Q: What does DD-PBE0 on HSE06 geometries give for tantalum replacing silicon in 4H-SiC (4H polytype, charge 0, spin 1/2, on the quasi-cubic site of Si, about C1 symmetry, nucleus: Si with 4 C at 1.87 to 1.90 Å, 3.21 Å from the atom with the most spin) (remark: not fully relaxed)?
A: The N↑ − N↓ in the atom's Voronoi cell is 0.024 electrons.

Q: What does r²SCAN on HSE06 geometries give for lanthanum replacing hafnium adjacent to fluorine replacing oxygen in o-HfO2 (Pca21, No. 29) (charge +1, spin 1/2, on the O site with 3 Hf at a mean 2.10 Å, about C1 symmetry, nucleus: Hf with 7 O at 2.03 to 2.26 Å, 4.01 Å from the atom with the most spin) (remark: a lower, rearranged state exists; the electron may be partly the host's own)?
A: The N↑ − N↓ in the atom's Voronoi cell is 0.007 electrons.

Q: What does HSE06 hybrid DFT give for nickel replacing aluminum in α-Al2O3 (R-3c, No. 167) (charge 0, spin 1/2, about C1 symmetry, nucleus: Ni with 6 O at 1.87 to 2.01 Å, part of the defect and with the most spin)?
A: The N↑ − N↓ in the atom's Voronoi cell is 0.873 electrons and the atomic d spin population ρd (PAW sphere) is 0.865 electrons.

Q: What does PBEsol on HSE06 geometries give for vanadium (V, which isn't a vacancy) on Ti's site in anatase TiO2 (I41/amd) (charge +2, spin 1/2, about C1 symmetry, nucleus: Ti with 6 O at 1.88 to 2.23 Å, 2.23 Å from the atom with the most spin) (remark: a lower, rearranged state exists)?
A: The N↑ − N↓ in the atom's Voronoi cell is -0.009 electrons.

Task: estimate the PBEsol on HSE06 geometries result for titanium replacing zirconium adjacent to gallium replacing zirconium in monoclinic ZrO2 (P21/c, No. 14) (charge 0, spin 1/2, about C1 symmetry, nucleus: Zr with 7 O at 2.05 to 2.23 Å, 2.15 Å from the atom with the most spin) (remark: a lower, rearranged state exists).
Answer: N↑ − N↓ in the atom's Voronoi cell -0.014 electrons

Q: What does r²SCAN on HSE06 geometries give for a copper interstitial defect adjacent to tin replacing silicon in α-quartz SiO2 (charge 0, spin 1/2, about C1 symmetry, nucleus: Sn with 4 O at 1.96 to 2.11 Å, part of the defect and with the most spin) (remark: this charge is never the stable one)?
A: The N↑ − N↓ in the atom's Voronoi cell is 0.443 electrons.

Task: estimate the r²SCAN on HSE06 geometries result for nitrogen replacing oxygen adjacent to silver replacing zinc in zincite (ZnO) (charge 0, spin 1, about C1 symmetry, nucleus: Zn with 3 O at 1.95 to 1.98 Å and 1 N at 1.98 Å, 1.98 Å from the atom with the most spin) (remark: the ground state is unsure).
Answer: N↑ − N↓ in the atom's Voronoi cell 0.035 electrons

Task: estimate the DD-PBE0 on HSE06 geometries result for As on Ga's site next to B on Ga's site in zinc-blende GaAs (F-43m) (charge +1, spin 1/2, about Cs symmetry, nucleus: Ga with 4 As at 2.45 to 2.46 Å, 10.52 Å from the atom with the most spin).
Answer: N↑ − N↓ in the atom's Voronoi cell 0.010 electrons

Q: What does PBEsol on HSE06 geometries give for a hydrogen interstitial defect adjacent to the gallium vacancy in zinc-blende GaP (F-43m, No. 216) (charge 0, spin 1, about C3v symmetry, nucleus: Ga with 4 P at 2.34 to 2.37 Å, 2.34 Å from the atom with the most spin, mean of 3 alike)?
A: The N↑ − N↓ in the atom's Voronoi cell is 0.007 electrons.

Q: What does DD-PBE0 on HSE06 geometries give for a vanadium interstitial defect adjacent to gold at a substitutional site in c-Si (charge +2, spin 1, about C2v symmetry, nucleus: Au with 4 Si at 2.42 to 2.48 Å and 1 V at 2.75 Å, part of the defect, 2.75 Å from the atom with the most spin)?
A: The N↑ − N↓ in the atom's Voronoi cell is -0.077 electrons.

Q: What does PBEsol on HSE06 geometries give for rhodium replacing titanium in antiferrodistortive SrTiO3 (charge 0, spin 1/2, about C1 symmetry, nucleus: Rh with 6 O at 1.93 to 2.01 Å, part of the defect and with the most spin) (remark: some of the distortion may be the host's own)?
A: The N↑ − N↓ in the atom's Voronoi cell is 0.533 electrons.

Q: What does DD-PBE0 on HSE06 geometries give for antisite phosphorus on the indium sublattice adjacent to nitrogen replacing phosphorus in zinc-blende InP (charge +1, spin 1/2, about C3v symmetry, nucleus: P with 3 P at 2.26 Å, part of the defect, 3.23 Å from the atom with the most spin) (remark: this charge is never the stable one)?
A: The N↑ − N↓ in the atom's Voronoi cell is 0.059 electrons.

Task: estimate the PBEsol on HSE06 geometries result for the germanium vacancy adjacent to hafnium replacing germanium in quartz-type GeO2 (charge -1, spin 1/2, about C1 symmetry, nucleus: Hf with 6 O at 1.97 to 2.57 Å, part of the defect, 2.57 Å from the atom with the most spin).
Answer: N↑ − N↓ in the atom's Voronoi cell -0.004 electrons

Q: What does PBEsol on HSE06 geometries give for cadmium replacing gallium adjacent to boron replacing gallium in wurtzite GaN (charge 0, spin 1/2, about C1 symmetry, nucleus: Cd with 4 N at 2.14 to 2.35 Å, part of the defect, 2.35 Å from the atom with the most spin)?
A: The N↑ − N↓ in the atom's Voronoi cell is 0.038 electrons.

Q: What does r²SCAN on HSE06 geometries give for W on Hf's site in HfZrO4 (Pc) (polar orthorhombic phase, Hf and Zr in alternate (001) planes, charge -2, spin 1, about C1 symmetry, nucleus: W with 6 O at 2.07 to 2.28 Å and 1 Zr at 2.87 Å, part of the defect and with the most spin) (remark: this charge is never the stable one)?
A: The N↑ − N↓ in the atom's Voronoi cell is 1.532 electrons.

Q: What does PBEsol on HSE06 geometries give for the oxygen vacancy adjacent to fluorine replacing oxygen in zircon-type HfSiO4 (charge 0, spin 1/2, about Cs symmetry, nucleus: Hf with 1 F at 2.06 Å and 7 O at 2.07 to 2.29 Å, 4.36 Å from the atom with the most spin) (remark: this charge is never the stable one)?
A: The N↑ − N↓ in the atom's Voronoi cell is 0.007 electrons.